First-principles data

CaRhSb2 (R3m) / r2SCAN meta-GGA / density of states N(E) averaged over approximately E_F ± 0.2 eV 0.383 states/eV per atom / average electron speed at the Fermi level 5.249 10⁵ m/s
MgZrZn2, thin film exposing the (110) face, roughly 12 Å in thickness, outermost Mg sites occupied by Li / HSE06 hybrid DFT / density of states N(E) averaged over approximately E_F ± 0.2 eV 0.477 states/eV per atom
MgPd2As, thin film exposing the (001) face, ~8 Å thick, indexed on the ordered crystal's axes, outermost Mg replaced by Zn / GGA-PBEsol / density of states N(E) averaged over approximately E_F ± 0.2 eV 0.466 states/eV per atom
CaPtZn3 (Cmcm), (110) face, 10.3 Å thick layer / SOGGA / density of states N(E) averaged over approximately E_F ± 0.2 eV 0.407 states/eV per atom
FeCo6Ni2 (Immm) / GGA-PBEsol / density of states N(E) averaged over approximately E_F ± 0.2 eV 1.126 states/eV per atom / spin polarisation of the electronic states near the Fermi level -69.75 % / G_H 104.4 GPa / polycrystalline Young's modulus (Hill) 272.7 GPa / maximum site-projected spin moment 2.464 μ_B / ν (Hill average) 0.306
Y2Ni2Sn, thin film exposing the (100) face, film thickness ~7 Å, plane indexed on the ordered lattice / r2SCAN meta-GGA / density of states N(E) averaged over approximately E_F ± 0.2 eV 0.670 states/eV per atom
Y2Mo2Ge2C, thin film exposing the (100) face, film thickness ~9 Å, plane indexed on the ordered lattice / DFT-LDA / density of states N(E) averaged over approximately E_F ± 0.2 eV 0.571 states/eV per atom
ZrNbCAs (P-3m1), (11-20) face, 8.4 Å thick layer / r2SCAN meta-GGA / density of states N(E) averaged over approximately E_F ± 0.2 eV 0.302 states/eV per atom
Rh3Sn (I4/mmm), (100) face, 7.9 Å thick layer / r2SCAN+rVV10 / density of states N(E) averaged over approximately E_F ± 0.2 eV 0.925 states/eV per atom
LaRu2Ge2 (I4/mmm) / GGA-PBEsol / density of states N(E) averaged over approximately E_F ± 0.2 eV 0.470 states/eV per atom
Ta2NbP3 (R32), (10-10) face, 6.6 Å thick layer / GGA-PBEsol (remark: doubtful: the average over energy may be far from the value at the Fermi level itself, and can even change the other way) / density of states N(E) averaged over approximately E_F ± 0.2 eV 0.593 states/eV per atom
NbGe (P2_13), (001) face, 15.3 Å thick layer / OFR2 / density of states N(E) averaged over approximately E_F ± 0.2 eV 0.491 states/eV per atom